Simulation summary

We ran r²SCAN on tetragonal Cu₂SbSe₄ (space group P4̄2m, #111) and found that its formation energy from the elements is -0.15 eV/atom. When tetragonal Fe₂NiB₂ (space group P4/mbm, #127) is calculated with r²SCAN, the formation energy from the elements is -0.23 eV/atom. When hexagonal Pt₃AgB (space group P6̄m2, #187) is calculated with r²SCAN, the formation energy from the elements is -0.25 eV/atom. We ran r²SCAN+U on monoclinic Na₅LiMn₂(CO₃)₂(PO₄)₂ (space group Pm, #6) and found that its formation energy from the elements is -2.26 eV/atom. We ran r²SCAN on rhombohedral SrRhPd₂Ga₄ (space group R3̄m, #166) and found that its formation energy from the elements is -0.64 eV/atom. We ran r²SCAN on monoclinic Sr₂Pt₂In₃ (space group C2/m, #12) and found that its formation energy from the elements is -0.78 eV/atom. When orthorhombic MgIrIn (space group Pmmm, #47) is calculated with r²SCAN, the formation energy from the elements is -0.39 eV/atom. We ran r²SCAN on hexagonal Er₅NiPb₃ (space group P6₃/mcm, #193) and found that its formation energy from the elements is -0.65 eV/atom. When SrNiPt (space group P-6m2) is calculated with r²SCAN, the formation energy from the elements is -0.50 eV/atom. When tetragonal Sc₂AlGe₂ (space group P4/mbm, #127) is calculated with r²SCAN, the formation energy from the elements is -0.73 eV/atom. When trigonal CsAg₃Se₂ (space group P3̄m1, #164) is calculated with r²SCAN+rVV10, the formation energy from the elements is -0.48 eV/atom. When Ba5Mg (space group Cmmm) is calculated with r²SCAN, the formation energy from the elements is 0.02 eV/atom. When monoclinic C₁₄H₁₄Cl₂N₂O₄Pt (space group C2/c, #15) is calculated with r²SCAN+rVV10, the formation energy from the elements is -0.30 eV/atom. We ran r²SCAN on tetragonal ScNi₂P₂ (space group I4/mmm, #139) and found that its formation energy from the elements is -1.01 eV/atom. We ran r²SCAN+rVV10 on monoclinic BPN₃H₉ (space group P2₁/c, #14) and found that its formation energy from the elements is -0.33 eV/atom. We ran r²SCAN on cubic V₆CoAs (space group Pm3̄, #200) and found that its formation energy from the elements is -0.28 eV/atom. We ran r²SCAN+U on monoclinic Li₂NiAlO₄ (space group P2/m, #10) and found that its formation energy from the elements is -2.26 eV/atom. We ran r²SCAN+rVV10 on trigonal CsErTa₆Cl₁₈ (space group P3̄1c, #163) and found that its formation energy from the elements is -1.84 eV/atom. When orthorhombic LaMgSb₃ (space group Pbcm, #57) is calculated with r²SCAN+rVV10, the formation energy from the elements is -0.73 eV/atom. We ran r²SCAN on tetragonal Zr₂TiSn (space group P4/mmm, #123) and found that its formation energy from the elements is -0.35 eV/atom. We ran r²SCAN+U+rVV10 on Tl2AgMnBr6 (space group R-3) and found that its formation energy from the elements is -0.85 eV/atom. We ran r²SCAN on monoclinic BiPdO₃ (space group P2₁/m, #11) and found that its formation energy from the elements is -0.90 eV/atom. We ran r²SCAN on Pd3Au2 (space group P21/m) and found that its formation energy from the elements is -0.06 eV/atom. When rhombohedral CaZrSb₂ (space group R3̄m, #166) is calculated with r²SCAN+rVV10, the formation energy from the elements is -1.00 eV/atom. When tetragonal Sc₂CuAu (space group P4/mmm, #123) is calculated with r²SCAN, the formation energy from the elements is -0.56 eV/atom. We ran r²SCAN+rVV10 on trigonal RbAu₃Se₂ (space group P3̄m1, #164) and found that its formation energy from the elements is -0.44 eV/atom. We ran r²SCAN+rVV10 on rhombohedral AuSb₃ (space group R3̄m, #166) and found that its formation energy from the elements is 0.00 eV/atom. When orthorhombic Sr₂Cu₃P₄ (space group Ibam, #72) is calculated with r²SCAN, the formation energy from the elements is -0.73 eV/atom. When tetragonal LaRh₂GaP (space group P4/nmm, #129) is calculated with r²SCAN, the formation energy from the elements is -1.08 eV/atom. We ran r²SCAN on orthorhombic La₃CuGa₁₀ (space group Pmmm, #47) and found that its formation energy from the elements is -0.62 eV/atom. When rhombohedral Ba₂InMoO₆ (space group R3̄m, #166) is calculated with r²SCAN+U, the formation energy from the elements is -2.50 eV/atom. When tetragonal TaNi₇As₂ (space group I4/mmm, #139) is calculated with r²SCAN, the formation energy from the elements is -0.24 eV/atom.